First-principles data

Crystal, Space group, Case, Functional, Remark, Result
MgCu2SiSe3Te, Cm, -, HSE06, -, theoretical smallest direct gap 1.805 eV
InAlPAs, "I212121, no. 24", "Ge substituting for Al, site fraction 1/8", LDA, doubtful: it includes the strain energy of another functional's geometry, substitution energy 1.85 eV
MgCu6Zn6, "P6/mmm, no. 191", -, LDA, -, density of states within about 0.4 eV of the Fermi level 0.279 states/eV per atom
V15Ru, Pm-3m, "neutral B interstitial, 32-atom cell, Ru-rich", r2SCAN, -, formation energy 0.49 eV